DFT results

## trigonal IrLi₂AgH₆ (space group P3̄m1)
SG4 results
hole effective mass (harmonic mean over directions): 0.607 m₀
GH: 15.00 GPa
Young's modulus (Voigt–Reuss–Hill average): 39.57 GPa
elastic tensor component C11: 65.04 GPa
elastic tensor component C12: 12.64 GPa

## CdF2 (space group Pnma), +2% biaxial strain in the (010) plane
r²SCAN results
remark: doubtful: two programs disagree under PBEsol
hole effective mass (harmonic mean over directions): 5.576 m₀

## orthorhombic C₄H₆I₂N₂Zn (space group Cmcm), external pressure of 8 GPa
r2SCAN+D3(BJ) results
remark: doubtful
hole effective mass (harmonic mean over directions): 0.609 m₀

## CsKTeSe (space group P3m1), +1.2% uniaxial strain along [11-20]
SCAN results
hole effective mass (harmonic mean over directions): 1.872 m₀

## tetragonal CaC₄O₄ (calcium squarate) (space group I4₁/amd)
r²SCAN results
remark: doubtful
hole effective mass (harmonic mean over directions): 3.111 m₀

## ilmenite-type calcium stannate, sheared by +1.5% between the [0001] and [11̄00] axes
GLLB-SC results
remark: doubtful
hole effective mass (harmonic mean over directions): 2.665 m₀

## rhombohedral Al₃GaIn₃P₇ (space group R3m), (0001) plane strained biaxially by +2%
SCAN results
hole effective mass (harmonic mean over directions): 0.294 m₀

## monoclinic Ge₆SnSi₃C₆ (space group Pm), +2% biaxial strain in (001), no Poisson relaxation
GGA-PBEsol results
remark: doubtful: the gap is so narrow that the bands may be inverted
hole effective mass (harmonic mean over directions): 0.450 m₀

## BiSe2 (space group P-1)
DFT-LDA results
remark: doubtful: the gap is so narrow that the bands may be inverted
hole effective mass (harmonic mean over directions): 0.335 m₀

## chalcopyrite silver gallium sulfide
GGA-PBEsol results
hole effective mass (harmonic mean over directions): 0.352 m₀

## trigonal SnHfS₄ (space group P3̄m1), at the lattice parameters of HfTiS₄
rVV10 results
remark: doubtful
hole effective mass (harmonic mean over directions): 1.239 m₀

## rhombohedral GaCuSi₂O₆ (space group R3), (0001) plane strained biaxially by +1%
r²SCAN results
remark: doubtful
hole effective mass (harmonic mean over directions): 4.402 m₀